r²SCAN predicts that the (01-12) ScTi6Ru7 surface (R-3) has a surface energy σ of 2.91 J/m².
r²SCAN gives the (0001) HfTi2AlC2 surface (P63/mmc) a surface energy σ of 2.08 J/m².
r²SCAN gives the (100) surface of LaIn3 (Pm-3m) a surface energy σ of 0.81 J/m².
r²SCAN predicts that the (0001) TiTaPd6 surface (P63/mmc) has a surface energy σ of 1.72 J/m².
r²SCAN predicts that the (010) Gd7HfV7SiO32 surface (I222) has a surface energy σ of 0.93 J/m².
r²SCAN+rVV10 gives the (001) surface of Sr4Bi2O (I4mm) a surface energy σ of 0.49 J/m².
r²SCAN predicts that the (101) surface of SrNiGa3 (I4mm) (no spin) has a surface energy σ of 1.06 J/m².
GGA-PBEsol gives the (10-11) surface of Zn3Ge5Re4O6N10 (R3m) (remark: may be polar) a surface energy σ of 1.74 J/m².
r²SCAN gives the (11-1) MnSn2O5 surface (Cc) (remark: may be polar) a surface energy σ of 1.32 J/m².
r²SCAN predicts that the (0001) surface of SrLaCuZnSi2 (P3m1) has a surface energy σ of 1.07 J/m².
r²SCAN+rVV10 gives the (11-23) CdTe3 surface (P-3m1) (remark: perhaps lowered by a distortion) a surface energy σ of 0.07 J/m².
r²SCAN gives the (310) monoclinic tripotassium sodium diselenate surface a surface energy σ of 0.35 J/m².
r²SCAN predicts that the (0001) KLuO2 surface (R-3m) has a surface energy σ of 0.82 J/m².
r²SCAN predicts that the (11-24) ScMo3N6 surface (P6322) has a surface energy σ of 1.08 J/m².
r²SCAN gives the (0001) K4Mo14N21 surface (P-6) a surface energy σ of 0.70 J/m².
r²SCAN gives the (001) Mg6TiO8 surface (Cmcm) a surface energy σ of 1.06 J/m².